Calculations on a short-circuit capacitor model of (001) ZrO<sub>2</sub> in the monoclinic P21/c structure, contacted on both sides by RuO<sub>2</sub>(100) with O termination (8 cation planes thick, clamped to the polar phase's lattice, twofold axis a along the polar phase's long axis, rutile RuO2 strained to fit the film, abrupt single-domain model, at the narrower of its two interfaces) with r²SCAN+rVV10 (remark: not checked against measurements; an electrode reconstructed; the film reconstructed here) yield a surface density of contacts between the film's Zr and the electrode's Ru of 13.8 per nm², a shortest Zr(film)–Ru(electrode) distance of 2.79 angstrom and a mean contact distance d(Zr_film–Ru_electrode) of 3.34 angstrom.